Computed values

At the r2SCAN+rVV10 level, HfO2 in the polar orthorhombic Pca2_1 structure with Gd replacing 3.12% and Sc replacing 3.12% of the cations, charge-balanced by vacancies on 1.56% of the O sites (zero pressure, single Hf30GdScO63 SQS realization, uniform (no nucleation or domain walls) switching via Pbcm with through-plane O displacement past the cations) shows a mean travel of the anions relative to the cations of 0.700 Å and an effective charge of an anion over its travel of -2.03 e.